We ran HSE06 at r2SCAN's lattice on the (Al_{Hf} + C_{O}) complex in hafnium zirconate in Pc, monoclinic (polar orthorhombic phase, alternating Hf and Zr (001) planes, 0 charge state, 3-fold coordinated O site, C1 symmetry) and found that its bond length C-O (at the defect) is 1.467 Å and its mean distance from Al to 2 O neighbours (for the defect's Al) is 1.791 Å.
When a free-standing 3.96 nm thick (010) film of ZrSi2 in Cmcm (26 atomic layers, both faces Si-terminated and cut 2.14 Å above the next Zr layer, 300 K, current along [001]) is calculated with r²SCAN (remark: not checked against measurements), the ballistic conductance per width is 19.6 G₀/nm, the ballistic conductance per cross-sectional area is 0.383 ×10¹⁵ S/m², the ratio to the bulk's ballistic conductance per area is 1.02 and the ratio to the bulk's conductivity (at the same constant relaxation time) is 0.911.
We ran LAK on r2SCAN geometries on a metal with a share of the trapped electrons at an O vacancy holding one H (charge -1; with two electrons trapped on metals) in amorphous In-Ga-Zn oxide (In:Ga:Zn = 1:2:1) (remark: such values missed their lab check; a learned potential made the glass; some sites may ionize in a larger cell; most sites are probably less stable than at charge +1) and found that its size of the quadrupole coupling C_Q of ⁶⁷Zn (mean over 7 sites where that is Zn) is 21.3 MHz, its size of the quadrupole coupling C_Q of ⁶⁷Zn (lowest of 7 sites where that is Zn) is 16.6 MHz, its size of the quadrupole coupling C_Q of ⁶⁷Zn (highest of 7 sites where that is Zn) is 29.6 MHz and its scatter (1σ) of the size of the quadrupole coupling C_Q of ⁶⁷Zn (over 7 sites where that is Zn) is 5.7 MHz.
When a P_{i} center in orthorhombic titanium disilicide in Fddd, orthorhombic (other low-energy position, P in place of a host Si pushed off-site, P neighbors Ti ×5 and Si ×6, P offset 0.00 Å from the nearest regular Si lattice site) is calculated with r²SCAN (remark: rough, from a coarse k-mesh), the relaxation volume is 16.1 Å³.
We ran optB88-vdW//rev-vdW-DF2 on the reaction Al(CH3)2(Cp)* → Al(CH3)(Cp)* + CH3* on Al/Cu-terminated θ-CuAl2(101) (remark: the same calculation in rev-vdW-DF2 missed its lab check) and found that its activation barrier from the adsorbed reactant is 0.25 eV and its energy of the transition state relative to the gas-phase reactant is -1.06 eV.
When the reaction Al(EtCp)I2* → AlI2* + (EtCp)* on Al/Ir-terminated IrAl(110) is calculated with harmonic transition-state theory on r2SCAN+rVV10//rev-vdW-DF2 (remark: the same calculation in rev-vdW-DF2 missed its lab check on barriers; an adsorbate's ring lies on the surface, and has nearly left its metal; further bonds break past the saddle), the log10 of the forward rate constant in s⁻¹ (200 °C) is 4.3, the log10 of the forward rate constant in s⁻¹ (300 °C) is 5.9 and the log10 of the forward rate constant in s⁻¹ (400 °C) is 7.0.
When a Cu_{Ti} center in anatase (titania) (net magnetization 4 μB (q = +1), 3 μB (q = 0)) is calculated with HISS (remark: the same atoms are lower as another defect; a real capture probably passes through an excited state; from an extrapolated curve; such barriers missed their lab check, and real ones can be far lower), the classical capture barrier from the configuration-coordinate curves (electron capture at charge +1) is 1.19 eV.
We ran dielectric-dependent r2SCAN hybrid on r2SCAN geometries on Ni interstitial at an a-type TED in hexagonal gallium(III) nitride in P63mc, hexagonal (Burgers vector 1/3⟨11-20⟩, line along [0001], glide plane (1-100), core structure: 5/7 ring, one defect per 10.4 Å of line) (remark: the same calculation in r2SCAN missed its lab check in Si; relaxed with another moment than in these methods) and found that its binding energy to the dislocation (positive if they attract, Fermi level 51% of the way up the gap, charge 0 at the core and +1 in the bulk) is 4.22 eV.
When C-on-Si substitution at the tetragonal-MoSi2(110)/α-quartz-SiO2(0001) coincidence interface, O-terminated on the SiO2 side (one solute per 1.59 nm² of interface, lattice-matched at 9:7 surface cells with a 19° twist, mismatch strain of 4.4% and 4% taken up by SiO2) is calculated with r²SCAN (remark: this method missed its lab check; an idealized interface, with no sites tried inside the SiO2; the partner has distorted; the conductor would break within itself first; the fracture surfaces are metastable; the bare oxygen-rich face may have a lower form), the Rice-Wang change in the work of separation per solute atom (negative if embrittling) (solute on the MoSi2 fracture surface) is -1.50 eV and the change in the work of separation per area (solute on the MoSi2 fracture surface) is -0.15 J/m².
When a ferroelectric Pca2_1 ZrO2(001) film sandwiched between Ti-terminated TiN(111) electrodes under short-circuit conditions (8 cation planes thick, rock-salt TiN strained to fit the film, abrupt single-domain model, polarization counted from cubic fluorite, with 1 O added for each outermost cation at its top interface, polarized toward the top interface) is calculated with r2SCAN+rVV10 (remark: not checked against measurements), the out-of-plane zero-field polarization of the structure in the film's middle (counted from cubic fluorite) is 56.5 μC/cm², the electric displacement field in the film's middle is 57.0 μC/cm², the out-of-plane strain in the film's middle (relative to the bulk at the same in-plane lattice) is -0.5 % and the mean out-of-plane polar cation-anion offset in the bulk is 0.29 Å.
We ran r2SCAN on r2SCAN+rVV10 geometries on the reaction Si-O + H2S → Si-SH + H-O of one molecule with one Si-O bond in amorphous SiOCN with 11% H (modelled as Si40O40N18C10H14) (at one 1.66 Å bond picked as typical, with the attacked Si bonded to 2 O, 1 N and 1 C, and the leaving O to 2 Si at an angle of 120° to the bond) (remark: not checked against measurements; the glass is a bond-switching model) and found that its energy of the molecule beside the bond before it reacts (relative to the free gas and the empty glass) is 0.37 eV.
When an ordered monolayer of the alcohol C12H26O (R-OH → RO* + ½ H2, R = dodecyl) on pristine (100) face of TiN (molecular coverage 3.2 nm⁻², 2 per periodic cell) is calculated with optB88-vdW on rev-vdW-DF2 geometries (remark: not checked against measurements; noisy by about 0.05 eV), the work function of the uncoated surface is 3.19 eV.
We ran transition-state theory on r2SCAN+rVV10 on the etch step HF(g) → F (on 1 Al) + H (on 1 O), with the surface's O-Al and O-Al parted (HF splitting its H-F bond, starting over Al and O) on amorphous Al2O3 with 7.2 F per nm² (1.11 nm² cell) (remark: not checked against measurements; one patch of a glass that a learned potential made; the surface is metastable, as it has a lower form) and found that its log10 of the rate constant of crossing the barrier in s⁻¹ (from the adsorbed state, 25 °C) is 6.8, its log10 of the rate constant of crossing the barrier in s⁻¹ (from the adsorbed state, 250 °C) is 9.5 and its log10 of the rate constant of crossing the barrier in s⁻¹ (from the adsorbed state, 600 °C) is 11.0.
When the etch step (*Ge)GeCl3 → *GeCl + GeCl2(g) (GeCl2 leaving; once the site has reacted with 2 HCl) on Si0.5Ge0.5(100)-(2×1), with one Cl on each dimer atom (at the Ge that starts bonded to Cl at 2.15, Cl at 2.15, Cl at 2.16 and Ge at 2.49 Å, whose 2.15 Å bond breaks, whose 2.49 Å bond breaks, 1.22 nm² cell) is calculated with HSE06-D3(BJ)//r2SCAN+rVV10 (remark: r2SCAN+rVV10 missed its lab check on barriers; includes the strain of a crowded layer; one random arrangement of the alloy), the activation barrier is 1.06 eV.
We ran PBEsol ΔSCF on r2SCAN+rVV10 geometries on a surface C atom (bonded to 3 C, and to Si of the adsorbate; 0.2 Å above the adsorbate-free surface's top heavy atom) beside reacted SiCl4 (split into Cl3Si (on C) and Cl (on C)) on bare diamond(100) with an (2×1) reconstruction of symmetric dimers (at a coverage of 0.99/nm²) (remark: its lab check passed, but had no case like this; other products may be lower) and found that its core-level C 1s binding energy (from the vacuum level of the adsorbate-free surface, calibrated to one measured line) is 290.88 eV and its core-level C 1s binding-energy shift (relative to the substrate's own line) is -0.19 eV.
When the gas-phase silylation Ga(CH3)3 + SiH2Cl2 → Ga(SiHCl2)(CH3)2 + CH4 is calculated with ωB97M-V//ωB97X-D3(BJ) (remark: not checked against measurements), the Gibbs energy of reaction at 200 °C and 1 bar is -21.6 kJ/mol, the Gibbs energy of reaction at 300 °C and 1 bar is -19.7 kJ/mol and the Gibbs energy of reaction at 400 °C and 1 bar is -17.6 kJ/mol.